PBE0-D3(BJ)//ωB97X-D3(BJ) predicts that the gas-phase dissociative ionization e⁻ + Si(OMe)3(dmae) → Si(OMe)2(dmae) + OCH3⁺ (rearranged) + 2 e⁻ (dmae: 2-dimethylaminoethoxo) (remark: not checked against measurements) has a thermochemical threshold energy at 0 K of 12.18 eV. r2SCAN + Landauer transport gives Mg substituting for Ti at the (131) twin boundary in C54 TiSi2 (1.37 solute atoms per nm², with a the shortest axis and c the longest) (remark: this method missed its lab check on pure metals' clean boundaries; may not be converged) a specific resistance added to the clean boundary's of 0.030 fΩ m², a specific resistance of 1.97 fΩ m², a mean electron reflection probability of 55.2 % and a Landauer conductance per area of 0.2796 ×10¹⁵ S/m². DD-PBE0 on HSE06 geometries predicts that the sulfur-titanium pair (S(O)–Ti(Hf)) in monoclinic HfO2 (charge +1, spin 1/2, on the O site with 3 Hf at a mean 2.08 Å, about C1 symmetry, nucleus: Ti with 6 O at 1.87 to 2.45 Å and 1 S at 2.32 Å, part of the defect, 2.32 Å from the atom with the most spin) (remark: transition-metal guests' couplings missed their lab check; this charge is never the stable one) has an isotropic ⁴⁷Ti hyperfine coupling a of 0.67 MHz and an axial ⁴⁷Ti hyperfine coupling b (A∥ = a + 2b) of -0.65 MHz. r2SCAN predicts that an additional Cl atom in a-TiN (in one cell, at the most stable site, with nearby atoms Ti 2.37, Ti 2.46, Ti 2.53, Ti 2.61, N 2.67, Ti 2.77 Å away) (remark: a most stable site has a host atom moved to another place, and a lower one may have been missed; a learned potential made the glass) has a vibrational frequency of Cl in the fixed host (lowest of three modes) of 242 cm⁻¹, a vibrational frequency of Cl in the fixed host (middle of three modes) of 250 cm⁻¹ and a vibrational frequency of Cl in the fixed host (highest of three modes) of 328 cm⁻¹. HISS predicts that a near-interface Ga vacancy, HfO2 on (0001) GaN (4.2 Å deep in GaN from interface 2, the N-polar (000-1) face of GaN in contact with HfO2, 4-fold N coordinated) (remark: one site in one model; the defect moves or rebonds away from this site; includes a wider rearrangement of the stack; not converged with the cell's size; the same calculation in HSE06 missed its lab check) has an effective correlation energy U (charge +3) of 0.99 eV. ωB97M-V//ωB97X-D3(BJ) gives the gas-phase ligand exchange Cu(dmap)2 + BCl3 → Cu(dmap)Cl + BCl2OCH(CH2N(CH3)2)(CH3) (dmap: 1-dimethylamino-2-propoxide) a Eckart tunneling factor at the highest transition state (100 °C) of 1, a Eckart tunneling factor at the highest transition state (200 °C) of 1, a Eckart tunneling factor at the highest transition state (300 °C) of 1 and a Eckart tunneling factor at the highest transition state (400 °C) of 1. r2SCAN gives Cd on Y's site in YAl3N4 (Cm) (an ordered alloy) (remark: the spin is unsure) a unpaired electrons (charge +2) of 1, a unpaired electrons (charge +1) of 0.0, a unpaired electrons (charge 0) of 1 and a unpaired electrons (charge -1) of 0.0. optB88-vdW//rev-vdW-DF2 predicts that TiF4 adsorbed on Al-terminated γ-TiAl(110) precovered with 3.7 CH3CH(CH2)CH3 per nm² (lateral cell area: 1.37 nm²) (remark: the same calculation in rev-vdW-DF2 missed its lab check on clean surfaces; the surface itself rearranges; may include a further rebuilding of the surface) has an adsorption energy (negative if bound) of -2.04 eV and a change in adsorption energy from the clean surface (positive if weaker) of 0.61 eV. RPBE predicts that Co diffusion along the Σ13 (31-40)[0001] symmetric tilt grain boundary in hcp Ru (remark: the same calculation in r2SCAN missed its lab check) has a migration barrier of the pair of substitutional Co and a vacancy on Ru sites (along [0001]) of 1.47 eV, a migration barrier of the pair of substitutional Co and a vacancy on Ru sites (along [5-720]) of 1.80 eV, a migration barrier of the Co interstitial or interstitialcy (along [0001]) of 1.64 eV and a migration barrier of the Co interstitial or interstitialcy (along [5-720]) of 1.81 eV. HSE06 (relaxed in HSE06) predicts that fluorine incorporated in place of oxygen in an amorphous InGaZnO4 network quenched at 3 kelvin per picosecond (at the oxygen site whose three bonds to indium measured 2.06, 2.09 and 2.10 Å before defect formation) (remark: a learned potential made the glass; not checked against measurements; one site in one model) has a Fermi level, counted upwards from the conduction band minimum, at which the ion takes two electrons and parts into a neutral O vacancy and a distant ion (charge +1) of 0.41 eV. RPBE ΔSCF on r2SCAN+rVV10 geometries gives a surface Ta atom (bonded to H and 10 Ta, and to Si of the adsorbate; 0.1 Å above the adsorbate-free surface's top heavy atom; Ta-Ta 2.75 to 3.60 Å, Ta-adsorbate Si 2.50 Å) beside reacted SiH3(NiPr2) (split into C6H14NSi (on Ta) and 3 × H (on Ta)) on bare (110)-oriented tantalum surface (at a coverage of 0.81/nm²) (remark: its lab check passed, but had no case like this; other products may be lower) a core-level Ta 4f7/2 binding energy (from the Fermi level, calibrated to one measured line) of 21.82 eV and a core-level Ta 4f7/2 binding-energy shift (relative to the substrate's own line) of 0.26 eV. DD-PBE0 on HSE06 geometries gives the fluorine-fluorine pair (F(O)–F(O)) in α-quartz GeO2 (charge +1, spin 1/2, about C1 symmetry, nucleus: O with 3 Ge at 1.82 to 2.08 Å, 2.08 Å from the atom with the most spin) (remark: this charge is never the stable one) an isotropic ¹⁷O hyperfine coupling a of -120 MHz, an axial ¹⁷O hyperfine coupling b (A∥ = a + 2b) of -13.2 MHz, a quadrupole coupling eQVzz/h of ¹⁷O of 7.50 MHz and a net spin on the atom (in its Voronoi cell) of 0.090 electrons. G0W0@ωB97X-D3(BJ)//ωB97X-D3(BJ) gives gaseous SnCl4(py) (name: tetrachloro(pyridine)tin) (remark: not checked against measurements) a binding energy of occupied level 14 (counted from the highest, with levels of like energy grouped) of 17.1 eV, a binding energy of occupied level 15 (counted from the highest, with levels of like energy grouped) of 17.1 eV, a binding energy of occupied level 16 (counted from the highest, with levels of like energy grouped) of 17.4 eV, a binding energy of occupied level 17 (counted from the highest, with levels of like energy grouped) of 19.1 eV, a binding energy of occupied level 18 (counted from the highest, with levels of like energy grouped) of 21.8 eV and a binding energy of occupied level 19 (counted from the highest, with levels of like energy grouped) of 23.9 eV. RPBE//rev-vdW-DF2 predicts that the reaction Al(dmap)Cl* → Al(dmap)* + Cl* on Al-terminated Ni2Al3(10-11) (dmap: 1-dimethylamino-2-propoxide) (remark: this method puts whole depositions too far uphill) has a reaction energy (each species adsorbed separately) of -0.07 eV. LAK on r2SCAN geometries predicts that an O atom (bonded to 2 In and 1 Ga at 1.89 to 2.19 Å) in amorphous In-Ga mixed oxide with a molar In-to-Ga ratio of 1:2 (no defects, quench #5) (remark: such values missed their lab check; a learned potential made the glass) has a quadrupole coupling C_Q of ¹⁷O of 3.52 MHz. rev-vdW-DF2 on r2SCAN+rVV10 geometries gives the reaction Si-O + H2 → Si-H + H-O of one molecule with one Si-O bond in Si30B8O72 glass (a borosilicate with cation ratio B:Si = 4:15) (at one 1.63 Å bond picked for a low transition state and for a low product, with the attacked Si bonded to 4 O, and the leaving O to 1 B and 1 Si at an angle of 137° to the bond) (remark: not checked against measurements; the glass is a bond-switching model) an energy of the molecule beside the bond before it reacts (relative to the free gas and the empty glass) of 0.11 eV. r2SCAN ΔSCF on r2SCAN+rVV10 geometries gives a surface Rh atom (bonded to H and 9 Rh; level with the adsorbate-free surface's top heavy atom; one of 2 alike) beside the adsorbed product of the step Me* → CH2* + H* (earlier: Me is adsorbed alone) on bare (111)-oriented rhodium surface (at a coverage of 1.01/nm²) (remark: the product may have lower forms) a core-level Rh 3d5/2 binding energy (from the Fermi level, calibrated to one measured line) of 306.82 eV, a core-level Rh 3d5/2 binding-energy shift (relative to the substrate's own line) of -0.40 eV, an initial-state part of the Rh 3d5/2 shift (relative to the substrate's own line) of -0.45 eV and a final-state (screening) part of the Rh 3d5/2 shift (relative to the substrate's own line) of 0.05 eV. r2SCAN with semicore states predicts that an O atom (bonded to 3 Ga at 1.83 to 2.01 Å) (the higher in coupling of 2 such) in amorphous Ga2O3 (a-Ga2O3) (no defects, quench #8) (remark: such values missed their lab check; a learned potential made the glass) has a quadrupole coupling C_Q of ¹⁷O of 5.06 MHz. HSE06 gives Ta on In's site in zinc-blende InP (F-43m) (in its lowest form at each charge) a transition level above the valence band top at a hydrostatic volume change of -1.5% (+2/+1) of 0.518 eV, a transition level above the valence band top at a hydrostatic volume change of +1.5% (+2/+1) of 0.566 eV, a transition level above the valence band top at -2% biaxial strain in the (001) plane in the most favourable orientation (+2/+1) of 0.413 eV, a transition level above the valence band top at +2% biaxial strain in the (001) plane in the most favourable orientation (+2/+1) of 0.425 eV, a transition level above the valence band top at -1% strain under uniaxial stress along [110] in the most favourable orientation (+2/+1) of 0.477 eV and a transition level above the valence band top at +1% strain under uniaxial stress along [110] in the most favourable orientation (+2/+1) of 0.513 eV. LC-ωPBE-D3(BJ)/SMD//B3LYP-D4 predicts that Si–O bond cleavage in SiF3-OZr(OH)3 (zirconium silicate cluster model) by HF with H3O⁺ in aqueous solution (3 more waters included explicitly, 1 mol dm⁻³ etchant with its components already associated, proceeds associatively) (remark: this method missed its lab check; the metal has fewer neighbors than in many solids, so may react far more easily than its film; the metal may hold too few waters; forms with a further bridge, which can be much lower, were left out) has a Gibbs energy barrier at 25 °C (largest rise from the reactants or any minimum reached first) of 39.5 kJ/mol and a log10 of the Eyring rate per bond in s⁻¹ (25 °C, 1 mol/L of preassociated etchant) of 5.9. r2SCAN predicts that a Zn atom (bonded to 4 O; 3.89 Å from the defect) at an O vacancy (charge 0; the missing O was bonded to 4 Zn; nearest metals Zn at 1.6 Å, Zn at 1.7 Å, Zn at 1.8 Å, Zn at 2.0 Å and Zn at 3.4 Å) in amorphous In-Zn mixed oxide with a molar In-to-Zn ratio of 1:5 (remark: such values missed their lab check; a learned potential made the glass) has a quadrupole coupling C_Q of ⁶⁷Zn of 16.1 MHz and a field-gradient asymmetry η of 0.43. r2SCAN-D4/SMD//B3LYP-D4 predicts that H3O⁺-assisted hydrolysis of Ge(OH)–OGeOH (a cluster mimicking GeO) at the Ge–O bond in water (+3 explicit H2O, 1 M etchant, associative route, 2nd alternative to the lowest route found) (remark: this method missed its lab check) has a Gibbs energy barrier at 25 °C (largest rise from the reactants or any minimum reached first) of 36.8 kJ/mol. r2SCAN+rVV10//rev-vdW-DF2 predicts that atomic Cl adsorbed on Si-terminated CoSi2(111) precovered with 3.4 acac per nm² (1.49 nm² cell, acac: acetylacetonate) (remark: the same calculation in rev-vdW-DF2 missed its lab check on clean surfaces; the surface itself rearranges; the layer has a lower arrangement that the search missed) has an adsorption energy (negative if bound) of -5.15 eV. ωB97X-D3(BJ) gives the activated complex in the gas-phase protolytic reaction HfI4 + CH3C(O)OH → Hf(CH3C(O)O)I3 + HI (on the singlet potential energy surface) a H-I distance (forming bond) of 1.78 Å and a H-I Mayer bond order (forming bond) of 0.65. r2SCAN gives an In atom (bonded to 6 O; 3.49 Å from the defect) at an O vacancy holding two H (charge 0; as two H on metals; the missing O was bonded to 3 In; nearest metals In at 2.2 Å, In at 2.3 Å, In at 2.4 Å, In at 3.2 Å and In at 3.2 Å) in amorphous In2O3 (remark: not checked against measurements; a learned potential made the glass; with the core hole its sign may differ) an initial-state In 1s binding-energy shift (relative to its element's mean in the defect-free film) of -0.26 eV and an initial-state In 1s binding-energy shift (relative to the same atom without the defect) of -0.35 eV. ωB97M-V//ωB97X-D3(BJ) predicts that the gas-phase protolysis Ti(OH)3Br + H2O → Ti(OH)4 + HBr (remark: this method missed its lab check on activation energies; the saddle lies below the separated products) has an activation enthalpy at 298 K (from separated reactants, singlet path) of 14.2 kJ/mol. CCSD(T)//ωB97X-D3(BJ) gives the gas-phase fragmentation La(t-C4H9)Cl2 → LaCl2 + t-C4H9 (remark: not checked against measurements) a bond dissociation energy at 0 K of 2.59 eV. r2SCAN gives an O atom (bonded to 3 In and 1 Zn; 3.09 Å from the defect) at an O vacancy holding one H (charge +1; as H on metal; the missing O was bonded to 3 In and 1 Zn; nearest metals In at 2.1 Å, In at 2.2 Å, Zn at 2.6 Å, In at 2.7 Å and Zn at 2.9 Å) in amorphous 3:1:1 indium-gallium-zinc oxide (remark: not checked against measurements; a learned potential made the glass; without the cell's charged background, about 0.2 eV higher per unit of positive charge; with the core hole its sign may differ) an initial-state O 1s binding-energy shift (relative to its element's mean in the defect-free film) of 0.11 eV and an initial-state O 1s binding-energy shift (relative to the same atom without the defect) of -0.05 eV. rev-vdW-DF2//r2SCAN+rVV10 predicts that a neutral S atom on Ge's site in clean Ge(001)-2×1 with −3.0% in-plane biaxial strain (lateral cell area of 1.20 nm²) (remark: r2SCAN+rVV10 missed its lab check) has a segregation energy from the ninth atomic layer to the top atomic layer (negative if favourable) of -2.61 eV, a segregation energy from the ninth atomic layer to the second atomic layer (negative if favourable) of -1.58 eV, a segregation energy from the ninth atomic layer to the third atomic layer (under a dimer row) (negative if favourable) of -1.27 eV, a segregation energy from the ninth atomic layer to the fourth atomic layer (between the dimer rows) (negative if favourable) of -0.55 eV and a segregation energy from the ninth atomic layer to the sixth atomic layer (negative if favourable) of -0.14 eV. r2SCAN gives antipolar orthorhombic (Pbca) HfO2 with S on 3.12% of the anion sites (fully relaxed Hf32O62S2 supercell) (remark: not checked against measurements) an energy relative to the polar Pca21 phase of -23.2 meV per formula unit. PBEsol on r2SCAN geometries predicts that a lanthanum dopant on a nickel site (La(Ni)) in Ni3Si (Pm-3m, no. 221) (rich limits from the elemental reference phases or the onset of spontaneous vacancy formation, neglecting secondary compound phases) (remark: not checked against measurements) has a solution energy (Ni-rich, La from bulk La) of 4.10 eV and a solution energy (Si-rich, La from bulk La) of 3.39 eV. r2SCAN-D4//ωB97X-D3(BJ) gives the gas-phase silylation Cu(acac)2 + SiH2Cl2 → Cu(SiHCl2)(acac) + Hacac, with Hacac as the enol form of acetylacetone (Hacac: acetylacetone (enol), acac: acetylacetonate) (remark: not checked against measurements) a reaction enthalpy at 298 K of 105.2 kJ/mol.